MgZr3 [Pmmn] was studied in MS-B86bl, where its average DOS within approximately ±0.2 eV of the Fermi level equals 0.941 states/eV per atom.
Bi substituting for Mn in LiCu3MnSe4 [P-43m] (1 in 4) was studied in LDA (remark: doubtful: it includes the strain energy of another functional's geometry), where its substitutional energy equals 2.1 eV.